An O atom (of a hydroxyl; neighbours Ga at 1.94 Å (which has 4 O), Zn at 2.08 Å (4 O), Zn at 2.11 Å (4 O); H at 0.986 Å; 0.99 Å from the defect) at interstitial H (charge +1; as a hydroxyl; nearest metals Zn at 2.5 Å, Ga at 2.5 Å, Zn at 2.5 Å, Ga at 2.7 Å and Zn at 3.0 Å) in underdense amorphous InGaZnO₄ of density 5.53 g/cm³ was studied in LAK on r²SCAN geometries (remark: such values missed their lab check; a learned potential made the glass), where its electric quadrupole coupling constant C_Q of the O-17 nucleus equals -5.58 MHz and its quadrupolar asymmetry equals 0.55.